Ta₂CoNiSi₂ (R-3m) by PBEsol -> mean atomic volume 15.1 Å³/atom